Simulation summary

Within rSCAN, the point defect Br_{I} in orthorhombic Cr₂Se₂ClI (Pmm2) (substituted fraction x = 1/4) is found to have a net magnetic moment of the simulation cell (spin only) of 24 μB and a highest spin magnetic moment among all atomic sites of 3.143 μB.
Within rev-vdW-DF2, the point defect Al_{Sn} in cubic FrSnBr₃ (Pm-3m) (25% Al doping) (remark: doubtful) is found to have a net magnetic moment of the simulation cell (spin only) of 0.406 μB and a highest spin magnetic moment among all atomic sites of 0.067 μB.